Computed values

W (space group Im-3m), Co on W's site | optB86b-vdW on r2SCAN geometries (remark: not checked against measurements) | solution energy (against bulk Co): 1.08 eV
Rh (space group Fm-3m, #225), Si_Rh | PBEsol on r2SCAN geometries (remark: not checked against measurements) | solution energy (against bulk Si): -1.48 eV
TaC (space group Fm-3m), Ge on C's site | RPBE on r2SCAN geometries (remark: not checked against measurements) | solution energy (against bulk Ge and diamond): 4.47 eV
additional copper atom in the amorphous Ru72B28 matrix, relaxed from the largest voids, mean over sites | DFT-r2SCAN (remark: not checked against measurements; a learned potential made the glass) | solution energy (against bulk Cu): 1.03 eV | solution energy at the easiest hop's saddle (against bulk Cu): 2.72 eV
single Rh atom inserted into an amorphous SiCN:H network with 39 at.% H, charge +1, Fermi level at mid-gap, mean over cells' lowest sites | HSE06 on r2SCAN geometries (remark: not checked against measurements; the glass is a bond-switching model; the glass settled further in some cells) | solution energy (against a free Rh atom): -2.89 eV
interstitial Rb impurity in hydrogenated silicon nitride dielectric (amorphous SiN:H, [H] = 20 at.%), charge +1, Fermi level at mid-gap, mean over cells' lowest sites | r2SCAN+rVV10 on r2SCAN geometries (remark: not checked against measurements; the glass is a bond-switching model; the guest binds to a flaw of the glass in some cells) | solution energy (against bulk Rb): -1.23 eV | solution energy (against a free Rb atom): -2.05 eV
TiAl3 (space group I4/mmm, #139), Hf_Ti | RPBE on r2SCAN geometries (remark: not checked against measurements) | solution energy (against bulk Hf and bulk Ti): 0.14 eV
additional lanthanum atom in the amorphous LaAlO3 matrix, charge +2, Fermi level at mid-gap, mean over cells' lowest sites | DD-PBE0 on r2SCAN geometries (remark: not checked against measurements; a learned potential made the glass; charge or spin leaves the guest in some cells) | solution energy (against a free La atom): -7.09 eV
Ta2AlC (space group P63/mmc), interstitial Co | PBEsol on r2SCAN geometries (remark: not checked against measurements) | solution energy (against bulk Co): 0.58 eV
additional aluminum atom in the amorphous MgSiO3 matrix, charge +1, Fermi level at mid-gap, mean over cells' lowest sites | DFT-r2SCAN (remark: not checked against measurements; a learned potential made the glass) | solution energy (against bulk Al): -0.96 eV | solution energy (against a free Al atom): -4.55 eV
phosphosilicate glass with one P to eight Si (modelled as Si32P4O74), one CO2 molecule, at one cell's lowest site, centred 2.98 Å from the nearest atom of the undisturbed glass, closest contact C to O 2.97 Å | rev-vdW-DF2 on r2SCAN+rVV10 geometries (remark: not checked against measurements; the glass is a bond-switching model) | solution energy (from the free gas, negative if bound): -0.46 eV
Ru (space group P6_3/mmc, #194), F_i, most stable site, F next to 4 Ru, F taken from HF with release of H2 | PBEsol on rescaled r2SCAN geometries (remark: not checked against measurements) | solution energy (without zero-point energy): 6.40 eV | solution energy (with zero-point energy from r2SCAN): 6.39 eV
CuAl2 (space group I4/mcm, #140), I_i, most stable site, I taken from HI with release of H2 | RPBE on rescaled r2SCAN geometries (remark: not checked against measurements; the small cell strains the interstitial, raising its energy) | solution energy (without zero-point energy): 4.03 eV | solution energy (with zero-point energy from r2SCAN): 4.04 eV
TiSi2 (space group Fddd), Fe on Ti's site, rich limits set by the pure elements or spontaneous vacancies, ignoring other compounds | DFT-r2SCAN (remark: not checked against measurements) | solution energy (Ti-rich, Fe from bulk Fe): 2.03 eV | solution energy (Si-rich, Fe from bulk Fe): 0.45 eV
additional molybdenum atom in the amorphous Zn2SiO4 matrix, charge +4, Fermi level at mid-gap, mean over cells' lowest sites | HSE06 on r2SCAN geometries (remark: not checked against measurements; a learned potential made the glass) | solution energy (against a free Mo atom): -5.64 eV
CoSi2 (space group Fm-3m), Na on Si's site, rich limits set by the pure elements or spontaneous vacancies, ignoring other compounds | optB86b-vdW on r2SCAN geometries (remark: not checked against measurements) | solution energy (Co-rich, Na from bulk Na): 2.52 eV | solution energy (Si-rich, Na from bulk Na): 3.19 eV
Fe (space group Im-3m, #229), H at a vacancy trap site, ferromagnetic, H next to 5 Fe, including the vacancy's formation, H taken from H2 gas | PBEsol on rescaled RPBE geometries (remark: not checked against measurements) | solution energy (without zero-point energy): 1.86 eV | solution energy (with zero-point energy from RPBE): 1.87 eV
Co (space group P63/mmc), interstitial O, ferromagnetic, most stable site, O next to 6 Co, O taken from O2 gas | r2SCAN on rescaled RPBE geometries (remark: the same calculation in RPBE missed its lab check on heats of solution; this functional tends to overestimate metals' moments) | solution energy (without zero-point energy): -0.34 eV | solution energy (with zero-point energy from RPBE): -0.31 eV
TiAlN2 (space group I4_1/amd, #141), Si_Al, an ordered alloy | PBEsol on r2SCAN geometries (remark: not checked against measurements) | solution energy (against bulk Si and bulk Al): 1.97 eV
an extra Mg atom in silicon-rich hydrogenated amorphous silicon nitride (SiN:H) with 13% H, charge +1, Fermi level at mid-gap, mean over cells' lowest sites | PBEsol on r2SCAN geometries (remark: not checked against measurements; the glass is a bond-switching model; charge or spin leaves the guest in some cells; the glass settled further in some cells; the guest binds to a flaw of the glass in some cells) | solution energy (against bulk Mg): 1.22 eV | solution energy (against a free Mg atom): -0.50 eV
additional ruthenium atom in the amorphous InGaZnO4 matrix, charge +4, Fermi level at mid-gap, mean over cells' lowest sites | DD-PBE0 on r2SCAN geometries (remark: not checked against measurements; a learned potential made the glass) | solution energy (against a free Ru atom): -7.45 eV
hydrogenated amorphous silicon carbonitride (SiCN:H) with 39% H (modelled as Si36N22C28H54), one NH3 molecule, at one cell's lowest site, centred 2.51 Å from the nearest atom of the undisturbed glass, closest contact H to H 2.26 Å | r2SCAN on r2SCAN+rVV10 geometries (remark: not checked against measurements; the glass is a bond-switching model) | solution energy (from the free gas, negative if bound): -0.29 eV
Cu (space group Fm-3m, #225), P at a vacancy trap site, P next to 12 Cu, including the vacancy's formation, P taken from P2 gas | r2SCAN+rVV10 on rescaled r2SCAN geometries (remark: not checked against measurements) | solution energy (without zero-point energy): -1.09 eV | solution energy (with zero-point energy from r2SCAN): -1.08 eV
hydrogenated amorphous carbon (a-C:H) with 36% H (modelled as C96H54), one N2 molecule, at one cell's lowest site, centred 2.67 Å from the nearest atom of the undisturbed glass, closest contact N to H 2.53 Å | PBE0-D3(BJ) on r2SCAN+rVV10 geometries (remark: not checked against measurements; the glass is a bond-switching model; for the intact gas, which may also react with the glass) | solution energy (from the free gas, negative if bound): -0.26 eV